Simulation summary

| crystal | space group | case | theory | remark | result |
|---|---|---|---|---|---|
| solution-phase reaction CH<sub>3</sub>C(O)OOH + GeHF<sub>2</sub>(GeH<sub>3</sub>) → CH<sub>3</sub>COOH + GeHF<sub>2</sub>(OGeH<sub>3</sub>) (solvent: water) | - | undissociated molecules at 1 mol/L in pure water, no explicit solvent | ωB97M-V/C-PCM//B3LYP-D4 | checked against only a few measurements | Δ<sub>r</sub>G(25 °C) -368.7 kJ/mol |
| isolated slab with 8 metal-atom layers built from bulk P21/c HfO<sub>2</sub> in the (111) orientation | - | in-plane lattice relaxed, with areas as cut, bare | r2SCAN+rVV10 | not checked against measurements | separation of cation layers 1 and 2 (layer 1 outermost, mean of the two faces) 2.820 angstrom; separation of cation layers 2 and 3 (layer 1 outermost, mean of the two faces) 2.833 angstrom; separation of cation layers 3 and 4 (layer 1 outermost, mean of the two faces) 2.832 angstrom; separation of cation layers 4 and 5 (layer 1 outermost, mean of the two faces) 2.831 angstrom |
| gas-phase dissociative electron attachment e⁻ + SiEt(NMe2) → Si(NMe2)⁻ + C2H5 | - | - | PBE0-D3(BJ)//ωB97X-D3(BJ) | not checked against measurements; a ground state's spin is unsure | thermodynamic threshold energy at 0 K 2.51 eV |
| gaseous Ta(NH2)4 | - | name: tetraamidotantalum | ωB97M-V//ωB97X-D3(BJ) | - | Ta 5d character of the orbital vacated on vertical ionization 83 %; H 1s character of the orbital vacated on vertical ionization 13 %; rms radius of the hole orbital for vertical ionization 1.5 angstrom |
| Sr + Os system (two neutral atoms in free space) | - | lowest electronic state found, classical scattering by the repulsive part of the potential, Os striking Sr at rest, by laboratory energy | scalar-relativistic r2SCAN | not checked against measurements | S<sub>n</sub> at 317 eV 667 eV Å²; S<sub>n</sub> at 951 eV 1330 eV Å²; S<sub>n</sub> at 3171 eV 2580 eV Å²; S<sub>n</sub> at 9513 eV 4280 eV Å² |
| interstitial O in amorphous In-Ga-Zn oxide (In:Ga:Zn = 10:1:1) | - | charge -1, with O bonded to In at 2.17 Å, In at 2.20 Å, In at 2.28 Å, In at 2.61 Å | DFT (r2SCAN) | a learned potential made the glass | Bader charge of that O -1.06 e |
| reaction Ru(acac)3* → Ru(acac)2* + acac* on Ru(0001) precovered with 0.6 acac per nm² | - | 1.59 nm² cell, acac: acetylacetonate | r2SCAN+rVV10//rev-vdW-DF2 | the same calculation in rev-vdW-DF2 missed its lab check on clean surfaces' barriers; the barrier may be too high, as the path starts above the reactants' lowest state; DFT didn't follow the whole path | transition-state energy relative to the adsorbed reactant 1.16 eV |
| benzotriazole adsorbed on α-cristobalite SiO2(101) with 2.4 OSiMe3 and 2.4 OH per nm² | - | coverage 0.61 per nm², intact | r2SCAN+rVV10 | distant slab atoms move, so it may depend on the cell's size; one of several forms of this termination | sum of the net atomic Bader charges over the adsorbate 0.04 e; vacuum level shift ΔE<sub>vac</sub> due to adsorption -0.16 eV |
| porous OSG (SiCOH) network of composition Si<sub>27</sub>C<sub>18</sub>O<sub>45</sub>H<sub>54</sub> with three Si atoms for every two methyl groups | - | one NH3 molecule, at one cell's lowest site, centred 2.56 Å from the nearest atom of the undisturbed glass, closest contact H to O 2.30 Å | rev-vdW-DF2 on r2SCAN+rVV10 geometries | not checked against measurements; the glass is a bond-switching model | dissolution energy (referenced to the free gas, negative if favorable) -0.36 eV |
| O interstitial in amorphous In-Ga-Zn-O (In:Ga:Zn = 2:1:1) | - | at a site where it rests at charge 0 as a peroxide ion, with O bonded to In at 2.25 Å, In at 2.30 Å, In at 2.63 Å, and O bonded to In at 2.18 Å, In at 2.29 Å, In at 2.30 Å | DD-PBE0 | a learned potential made the glass; not checked against measurements, and a related check on crystals missed; a single hole may be bound too weakly; one site in one model; includes a lasting rearrangement of the glass | correlation energy U -1.24 eV |
| InGaZnO<sub>4</sub> (IGZO) | #10 | vacancy–H defect pair (V<sub>In</sub>–H<sub>i</sub>), Ga and Zn ordered in rows, charge -1, spin 1/2, on the In site with 6 O at a mean 2.19 Å, about Cs symmetry, nucleus: O with 1 Zn at 2.02 Å and 2 In at 2.22 to 2.23 Å, with the most spin | r2SCAN on HSE06 geometries | in a test radical the isotropic part was over 25% off the all-electron value | ¹⁷O hyperfine coupling (A<sub>xx</sub> + A<sub>yy</sub> + A<sub>zz</sub>)/3 -92.6 MHz; anisotropic ¹⁷O hyperfine coupling constant b (A∥ = a + 2b) -116 MHz |
| SiHF<sub>2</sub>* → SiF<sub>2</sub>* + H* on Ni/Si-terminated NiSi(111) | - | - | r2SCAN+rVV10//rev-vdW-DF2 | not checked against measurements | reaction energy for separately adsorbed reactants and products -0.64 eV |
| gaseous B(iPr)Cl | - | name: chloro(isopropyl)boron | ωB97M-V//ωB97X-D3(BJ) | not checked against measurements | adiabatic IP 6.34 eV |
| tellurium adatom on a single layer of GaTe in vacuum, with no substrate | - | - | hybrid DFT (HSE06) | not checked against measurements | binding energy of the free neutral atom to the sheet (positive if bound) 0.89 eV |
| gaseous GeHBr2⁻ | - | singlet, anion of: dibromogermyl radical | ωB97X-D3(BJ) | - | harmonic vibrational wavenumber (mode 1 of 6, in increasing order) 80 1/cm; harmonic vibrational wavenumber (mode 2 of 6, in increasing order) 222 1/cm; harmonic vibrational wavenumber (mode 3 of 6, in increasing order) 238 1/cm; harmonic vibrational wavenumber (mode 4 of 6, in increasing order) 651 1/cm; harmonic vibrational wavenumber (mode 5 of 6, in increasing order) 674 1/cm; harmonic vibrational wavenumber (mode 6 of 6, in increasing order) 1867 1/cm |
| bixbyite indium(III) oxide | #206 | Y incorporated on the In sublattice, C2-symmetric In site, neutral, 1e20 defects/cm³ | r2SCAN + T-matrix and Boltzmann transport | this method missed its lab check | ⟨τ<sub>ph</sub>-def⁻¹⟩ at 0.5 THz 0.0035 ns⁻¹; ⟨τ<sub>ph</sub>-def⁻¹⟩ at 1 THz 0.050 ns⁻¹; ⟨τ<sub>ph</sub>-def⁻¹⟩ at 1.5 THz 0.24 ns⁻¹; ⟨τ<sub>ph</sub>-def⁻¹⟩ at 2 THz 0.77 ns⁻¹; ⟨τ<sub>ph</sub>-def⁻¹⟩ at 3 THz 3.4 ns⁻¹; ⟨τ<sub>ph</sub>-def⁻¹⟩ at 4 THz 5.1 ns⁻¹ |
| reaction Al(hfac)Cl* → Al(hfac)* + Cl* on Al-terminated θ-CuAl2(001) | - | hfac: hexafluoroacetylacetonate | RPBE//rev-vdW-DF2 | the top lies below the separated reactants or products | transition-state energy relative to the adsorbed reactant 0.71 eV |
| Mo_ad on free-standing ML 2H-MoSe<sub>2</sub> | - | - | r2SCAN+rVV10 | the same atoms are lower as another defect; such values missed their lab check | (+/0) thermodynamic transition level above the valence band edge 0.81 eV; (+/0) thermodynamic transition level below the conduction band edge 0.76 eV; vacuum-aligned ε(+1/0) -4.77 eV; (0/-) thermodynamic transition level above the valence band edge 1.38 eV; (0/-) thermodynamic transition level below the conduction band edge 0.19 eV; vacuum-aligned ε(0/-1) -4.20 eV |
| the gas-phase ion-pair formation e⁻ + FeCl(CO) → Fe(CO)⁺ + Cl⁻ + e⁻ | - | - | B2GP-PLYP-D3(BJ)//ωB97X-D3(BJ) | not checked against measurements; spin-contaminated | thermodynamic threshold energy at 0 K 7.49 eV |
| bond scission of adsorbed NH<sub>2</sub>N that gives NH<sub>2</sub>* and N* on nickel (111) | - | - | harmonic transition-state theory on optB88-vdW//rev-vdW-DF2 | the same calculation in rev-vdW-DF2 missed its lab check on barriers | log10(k<sub>f</sub>/s⁻¹) at 200 °C 4.0; log10(k<sub>f</sub>/s⁻¹) at 300 °C 5.5; log10(k<sub>f</sub>/s⁻¹) at 400 °C 6.5; log₁₀(k_−1/s⁻¹), reverse step, per site with θ = 1 for each reacting adsorbate, T = 300 °C -1.4 |
| Ru_i in amorphous MgSiO<sub>3</sub> | - | charge 0, mean over cells' lowest sites | DFT (r2SCAN) | this method missed its lab check; a learned potential made the glass | d<sub>min</sub>(Ru–X), X = any neighbouring atom 2.02 angstrom |
| S on Se's site in free-standing monolayer 1T-SnSe2 | - | - | r2SCAN+rVV10 | a lower bound, as the guest's own compounds aren't counted; not checked against measurements | formation energy of the neutral defect (Sn-rich, S from α-S) -0.67 eV; formation energy of the neutral defect (Se-rich, S from α-S) -0.11 eV |
| SiH<sub>3</sub>I* on Si-terminated Mo<sub>3</sub>Si(110) | - | - | r2SCAN+rVV10//rev-vdW-DF2 | the same calculation in rev-vdW-DF2 missed its lab check on binding energies; some starts fell apart, so it may be short-lived | ΔG of adsorption at 200 °C and a pressure of 10 Pa, harmonic adsorbate model -0.56 eV; ΔG of adsorption at 300 °C and a pressure of 10 Pa, harmonic adsorbate model -0.30 eV; ΔG of adsorption at 400 °C and a pressure of 10 Pa, harmonic adsorbate model -0.04 eV |
| Rb + Cs system (two neutral atoms in free space) | - | lowest electronic state found, relative to the separate atoms | scalar-relativistic MP2 | not checked against measurements | interaction energy ΔE<sub>int</sub> at 0.9 Å 403.2 eV; interaction energy ΔE<sub>int</sub> at 1 Å 274.3 eV; interaction energy ΔE<sub>int</sub> at 1.1 Å 193.0 eV; interaction energy ΔE<sub>int</sub> at 1.2 Å 138.2 eV; interaction energy ΔE<sub>int</sub> at 1.3 Å 99.69 eV; interaction energy ΔE<sub>int</sub> at 1.4 Å 72.96 eV |